Computed values

When Cs<sub>2</sub>RaI<sub>4</sub> (C2/m) is calculated with r²SCAN, the bandgap (r2SCAN, SOC not included) is 3.86 eV. We ran r²SCAN+rVV10 on RbTlGeOSeS (C2/m) and found that its EFG tensor eigenvalue V<sub>zz</sub> for Rb is 3.17 ×10²¹ V/m², its (V<sub>xx</sub> − V<sub>yy</sub>)/V<sub>zz</sub> at the Rb site is 0.29, its Rb quadrupolar coupling constant C<sub>Q</sub> (absolute value) is 10.2 MHz, its max. NQR freq. (Rb) is 5.18 MHz, its EFG tensor eigenvalue V<sub>zz</sub> for Tl is 11.8 ×10²¹ V/m² and its (V<sub>xx</sub> − V<sub>yy</sub>)/V<sub>zz</sub> at the Tl site is 0.88. When Y<sub>2</sub>RuIr (Fm-3m) is calculated with r²SCAN, the modulus of rigidity (G) is 59.1 GPa, the E is 154 GPa, the Poisson coefficient is 0.30, the mass density is 9.94 g/cm³, the bulk modulus of elasticity is 132 GPa and the universal anisotropy index (5G_V/G<sub>R</sub> + K<sub>V</sub>/K<sub>R</sub> − 6) is 0.06. We ran r²SCAN on ScHf2TiN4 (P2/m) and found that its elastic tensor component C<sub>11</sub> is 466 GPa, its elastic tensor component C<sub>12</sub> is 118 GPa, its elastic tensor component C<sub>13</sub> is 120 GPa, its elastic tensor component C<sub>22</sub> is 480 GPa, its elastic tensor component C<sub>23</sub> is 134 GPa and its elastic tensor component C<sub>33</sub> is 461 GPa. When Y<sub>3</sub>Ag<sub>2</sub>Al<sub>3</sub> (Cmcm) is calculated with r²SCAN, the maximum ρλ over the transport axes is 43.9 ×10⁻¹⁶ Ω m². We ran r²SCAN on Ac<sub>2</sub>CuRuO<sub>6</sub> (I4/m) and found that its absolute local spin moment on Cu including SOC is 0.50 μ_B, its absolute local spin moment on Ru including SOC is 1.27 μ_B and its net spin moment with SOC is 2.99 μB per formula unit. We ran r²SCAN on YTi<sub>4</sub>Ru<sub>5</sub> (P4/mmm) and found that its reflectance at a wavelength of 450 nm is 61 %, its reflectance at a wavelength of 550 nm is 58 %, its reflectance at a wavelength of 633 nm is 59 % and its reflectance at a wavelength of 650 nm is 59 %. When Tl3Pu2TiS6 (C2/m) is calculated with r²SCAN, the Tl 6s electron count per atom (filled states) is 1.8, the VBM-referenced center of mass of the occupied Tl 6s partial DOS is -5.45 eV, the Tl 6p electron count per atom (filled states) is 0.9, the Pu 6d electron count per atom (filled states) is 2.0, the Pu 5f electron count per atom (filled states) is 5.3 and the VBM-referenced center of mass of the occupied Pu 5f partial DOS is -0.95 eV.